Computed values

| crystal | space group | functional | bulk modulus K [GPa] |
|---|---|---|---|
| WHfO₄ | P1̄ | DFT-PBE | 227 |
| ZrYbSi₂ | Amm2 | MACE-MPA-0 (machine-learned potential) | 91 |